First-principles data

Br-adsorbed Si(100) (θ = 8.5 Br/nm², clean starting surface: p(2×2), buckled dimers), removal of one surface atom as SiBr2(g), surface unit cell of 1.18 nm²; rev-vdW-DF2//r2SCAN+rVV10 (remark: not checked against measurements; a rebuilt layer, which a real surface needn't reach; an upper bound); ΔE$_{removal}$ at the most favorable site found, with any ligands drawn from the surface: 0.97 eV
Cl-adsorbed Ru(0001) (θ = 11.9 Cl/nm², initially adsorbate-free surface), removal of one surface atom as RuCl(g), surface unit cell of 0.76 nm²; RPBE//r2SCAN+rVV10 (remark: not checked against measurements; an upper bound); ΔE$_{removal}$ at the most favorable site found, with any ligands drawn from the surface: 5.11 eV